{"formula": "MoCl5(ads) on C2H5-precovered Mo(110) with a C2H5 areal density of 3.6 × 10^14 cm⁻²", "case": "periodic surface cell of 1.12 square nanometres", "xc": "rev-vdW-DF2", "remark": "the layer rearranges into a higher form than its reference, and a lower one may exist; it may split as it lands", "Bader charge on the adsorbate (net) [e]": -1.83, "adsorption-induced work function change [eV]": 1.50, "highest harmonic wavenumber of the adsorbate [cm-1]": 310}
{"formula": "Ni substituting for Si at the coincidence interface of Si-terminated NiSi2(111) with Ti-terminated TiN(111)", "case": "substituting on the most compressed Si site, one antisite atom per 0.88 nm², matched at 7:12 surface cells, rotated by 10.9°, TiN strained by -2.8% and -2.8%", "xc": "DFT-r2SCAN", "remark": "not checked against measurements; an idealized interface, with no sites tried inside the TiN", "solute segregation energy, referenced to a substitutional site in bulk NiSi2 (negative values favour segregation) [eV]": 0.44}
{"formula": "gas-phase reaction [Zn(OtBu)2]2 → 2 Zn(OtBu)2", "xc": "ωB97M-V//PBE0-D3(BJ)", "remark": "not checked against measurements", "dissociation enthalpy ΔH at 298 K [kJ mol⁻¹]": 180.0, "ΔG (298 K, 1 bar) [kJ mol⁻¹]": 116, "ΔG (500 K, 1 bar) [kJ mol⁻¹]": 70, "ΔG (700 K, 1 bar) [kJ mol⁻¹]": 25}
{"formula": "hydroxylated monoclinic ZrO2(-111), with 4.5 bridging OH per nm²", "case": "C atom (in C6H18N3O3Zr; bonded to 3 H and N; one of 5 alike) of the adsorbed product of the step O-Zr(NMe2)3* + O3 → O-Zr(NMe2)2(NMeCH2-OOOH)* (earlier: Zr(NMe2)4 binds at O-H and loses NMe2 as HNMe2), coverage 0.75 per nm²", "xc": "r2SCAN ΔSCF on r2SCAN+rVV10 geometries", "remark": "not checked against measurements; the product may have lower forms", "C 1s BE shift vs. C bonded to 3 H and N in TDMAZ vapor [eV]": -0.53, "ΔE_B(C 1s), initial-state part (vs. C bound to 3 H and N in gas-phase Zr(NMe2)4) [eV]": 0.33, "final-state (screening) part of the C 1s shift (relative to C bonded to 3 H and N in gaseous Zr(NMe2)4) [eV]": -0.86}
{"formula": "amorphous phase of In-Ga-Zn-O with 2:1:1 cation stoichiometry", "case": "In atom (bonded to 6 O; 3.91 Å from the defect) at interstitial H (charge -1; as a hydroxyl; nearest metals Ga at 2.4 Å, Ga at 2.7 Å, In at 2.7 Å, Ga at 2.8 Å and Ga at 3.1 Å)", "xc": "LAK on r2SCAN geometries", "remark": "such values missed their lab check, which had only other elements; a learned potential made the glass; the structure isn't a minimum in HSE06; it may ionize in a larger cell; metals trap two of the electrons, and in HSE06 such forms are almost never as stable as charge +1", "QCC C_Q for In-115 [MHz]": -157}
{"formula": "a-Si3N4 with 4.3 NH2/nm² and 4.3 NH/nm²", "case": "reaction N-H* + ZrCl4 → N-ZrCl3* + HCl, at a gas pressure of 10 Pa, in a 1.16 nm² simulation cell", "xc": "transition-state theory on ωB97M-V//r2SCAN+rVV10", "remark": "not checked against measurements; its edge-sharing tetrahedra may be unusually reactive; one patch of a glass that a learned potential made; the slab has a lower form; with estimated vibrations", "Arrhenius activation energy for product desorption into the gas phase at 250 °C [eV]": 0.30, "log10(k_des/s⁻¹) of the gaseous product at 250 °C": 12.4}
{"formula": "4H-SiC(0001) surface with each topmost Si atom capped by one H atom", "case": "F atom (in HF, which has no bond to the surface; bonded to H; donating an H bond to F) of reacted XeF2 (split into Xe (with no bond to the surface), HF (with H from the slab, with no bond to the surface) and F (on Si)), surface coverage 1.02 nm⁻²", "xc": "r2SCAN ΔSCF on r2SCAN+rVV10 geometries", "remark": "its lab check passed, but had no case like this; other products may be lower", "binding energy E_b of the fluorine 1s level with respect to the vacuum level of the surface without adsorbates (calibrated to one measured line) [eV]": 691.45}
{"formula": "hydroxylated m-HfO2(-111) slab with 2.3 singly coordinated and 2.3 bridge-bonded OH groups per nm² of surface", "case": "intact adsorbed trimethyl(pyrrolidino)silane, surface coverage 0.76 nm⁻²", "xc": "r2SCAN on r2SCAN+rVV10 geometries", "E_vac(with adsorbate) − E_vac(without adsorbate) [eV]": -0.65}
{"formula": "Si(100)-(2×1):F with one F on each dimer atom", "case": "etch step (*Ge)SiF3 → *GeF + SiF2(g) (SiF2 leaving; once the site has reacted with 2 F2; Ge in place of two of the site's Si neighbours), in-plane supercell area: 1.18 nm2", "xc": "r2SCAN+rVV10", "remark": "other bonds change too", "d(Ge–F) of the new bond in the product [angstrom]": 1.77}
{"formula": "AlMe3 adsorbed on bare rutile SnO2(110)", "case": "0.78 intact molecules per nm²", "xc": "HSE06-D3//r2SCAN+rVV10", "remark": "not checked against measurements; the gap nearly closes, so it's sensitive to the cell and method; depends on the slab's thickness; at best metastable, as a reacted form is lower in r2SCAN+rVV10", "E_ad with ½ E(Al2Me6) as the gas-phase reference [eV]": -1.25}
{"formula": "intermetallic Pd5Bi2", "sg": "C2/m", "case": "structure optimized with r2SCAN, axes chosen so that a > c > b", "xc": "HSE06 + Boltzmann transport with a constant mean free path", "remark": "the same calculation in r2SCAN missed its lab check", "Hall carrier concentration n_H at 295 K (from the magnitude of the mean R_H) [×10²² cm⁻³]": 12.3, "295 K Hall mobility per nm of MFP [cm² V⁻¹ s⁻¹]": 0.278}
{"formula": "trimethylgallium (TMGa) on clean Co(0001)", "case": "coverage 1.19 per nm², reacted: split into GaCH3 (on Co) and 2 × CH3 (on Co), 2 Ga-C bonds opened", "xc": "r2SCAN+rVV10", "remark": "this method missed its lab check; other products may be lower", "reaction energy for chemisorption from the gas, with reaction at the surface (negative = exothermic) [eV]": -2.81}
{"formula": "amorphous InGaZnO4 surface with an OH density of 6.9 nm⁻²", "case": "etch step *In + *OH + HCl(g) + H2O(g) → *In-Cl + H2O(g) + H2O(g) (HCl turning OH into H2O, with H2O as the proton's relay, with its Cl going to In), in-plane supercell area: 1.16 nm2", "xc": "r2SCAN+rVV10", "remark": "one patch of a glass that a learned potential made; the surface is metastable, as it has a lower form", "d(In–Cl) of the new bond in the product [angstrom]": 2.44}
{"formula": "gas-phase dissociation GaMe2(NCO)⁻ → GaMe2 + NCO⁻", "xc": "ωB97M-V//ωB97X-D3(BJ)", "remark": "not checked against measurements", "ΔE of dissociation at 0 K [eV]": 1.69}
{"formula": "CH3C(CH2)(CH3)N on Si-terminated tetragonal MoSi2(112) in the presence of preadsorbed nitrogen (7.3 × 10¹⁴ atoms/cm²)", "case": "periodic surface cell of 1.24 square nanometres", "xc": "rev-vdW-DF2", "remark": "the surface itself rearranges; the layer rearranges into a higher form than its reference, and a lower one may exist; the layer has a lower arrangement that the search missed; may include a further rebuilding of the surface", "Bader charge on the adsorbate (net) [e]": -2.10, "adsorption-induced work function change [eV]": -0.56, "highest harmonic wavenumber of the adsorbate [cm-1]": 3013}
{"formula": "initially bare α-quartz SiO2(0001), closed by siloxane bridges, after replacing 2.8 O per nm² by 2 Cl each", "case": "reaction O(surface) + Cl2(g) → 2 Cl(surface) + 1/2 O2(g), 1.44 nm² cell", "xc": "HSE06//r2SCAN+rVV10", "remark": "not checked against measurements; a rebuilt layer, which a real surface needn't reach", "mean energy change of the reaction on going from zero to this coverage [eV]": 1.04}
{"formula": "bixbyite In2O3", "sg": "Ia-3", "case": "(V_In + F_O) complex, defect charge -2, at the In position coordinated by 6 oxygen atoms at 2.18 Å", "xc": "DFT-r2SCAN", "Bader charge of one In atom 3.3 Å from the defect center [e]": 1.93, "O Bader charge averaged over 2 atoms located 3.5 Å from the center of the defect [e]": -1.29, "Bader charge of one O atom 3.6 Å from the defect center [e]": -1.25, "Bader charge of one In atom 3.7 Å from the defect center [e]": 1.93, "Bader charge of one In atom 4.2 Å from the defect center [e]": 1.93, "Bader charge of one In atom 4.3 Å from the defect center [e]": 1.93}
{"formula": "wurtzite GaN", "case": "(F_i + Al_Ga) complex, net charge -1 e", "xc": "DFT-r2SCAN", "remark": "such values missed their lab check", "initial-state N 1s core-level binding energy shift relative to the pristine crystal for an atom 1.9 Å from the defect center [eV]": -0.95, "initial-state E_B(defective) − E_B(pristine) for N 1s, averaged over 2 atoms 2.0 Å from the defect center [eV]": -1.04, "initial-state N 1s core-level binding energy shift relative to the pristine crystal for an atom 2.9 Å from the defect center [eV]": -0.54, "nitrogen 1s initial-state core-level shift (CLS) in binding energy with respect to the pristine crystal, for the one atom with the lower value among 2 inequivalent types 3.0 Å from the center of the defect [eV]": -0.75, "N 1s BE(defective) − BE(pristine), initial state only, 2-atom mean for the higher-valued of 2 kinds of site at 3.0 Å from the defect centre [eV]": -0.67}
{"formula": "hydrogenated amorphous silicon nitride (SiN:H) with 20% H (modelled as Si44N62H26)", "case": "one N2 molecule, at one cell's bottleneck, in a ring of 7 Si and 7 N atoms, centred 1.82 Å from the nearest atom of the undisturbed glass, closest contact N to H 2.21 Å", "xc": "PBE0-D3(BJ) on r2SCAN+rVV10 geometries", "remark": "not checked against measurements; the glass is a bond-switching model; for the intact gas, which may also react with the glass", "overall permeation barrier along the optimal minimum-energy path (MEP) through the glass, referenced to the isolated gas species [eV]": 2.83, "migration energy E_m (deepest site to the peak of the lowest-barrier path across the glass) [eV]": 2.46}
{"formula": "additional O atom in a-Ti35Si22N43", "case": "most stable site in one supercell, with Ti atoms at 1.94, 1.98, 2.05 and 2.39 Å", "xc": "DFT-r2SCAN", "remark": "a learned potential made the glass", "Bader atomic charge q(O) [e]": -1.25, "approximate V̄_O per atom [Å³]": 2.9, "change in the cell's magnetic moment on adding O [μB]": -2.04, "displacement of the most displaced host atom (N) [angstrom]": 0.30}
{"formula": "the gas-phase ion-pair formation e⁻ + MoCp2H → MoCpH⁺ + Cp⁻ + e⁻", "xc": "ωB97M-V//ωB97X-D3(BJ)", "remark": "not checked against measurements", "thermochemical threshold at 0 K [eV]": 9.47}
{"formula": "amorphous phase of In-Ga-Zn-O with 4:2:3 cation stoichiometry", "case": "O atom (neighbours Ga at 1.91 Å (which has 5 O), Ga at 2.13 Å (5 O), Ga at 2.23 Å (5 O), In at 2.25 Å (5 O)), melt-quench model no. 6, without defects", "xc": "LAK ΔSCF on r2SCAN geometries", "remark": "not checked against measurements; a learned potential made the glass", "O 1s core-level shift (CLS) from the mean O binding energy in the pristine film [eV]": 0.22}
{"formula": "zinc-blende CdS", "sg": "F-43m", "case": "Sb on Cd's site", "xc": "G₀W₀@r2SCAN + r2SCAN relaxation energies", "remark": "not converged with the cell's size; not checked against measurements", "transition level ε(2+/+) measured from the VBM [eV]": 0.61}
{"formula": "chlorinated α-Al2O3(0001), with 5.1 terminal Cl and 5.1 bridging OH per nm²", "case": "band of the antisymmetric Al-O stretch of OH bonded to three Al (mixed with the skeletal bend at OH bonded to three Al; motion of the slab's own bonds; 7 modes per cell), 1.4 nm² cell", "xc": "r2SCAN+rVV10", "remark": "not checked against measurements", "IR band intensity per simulation cell (electric field along the surface normal) [km/mol]": 96}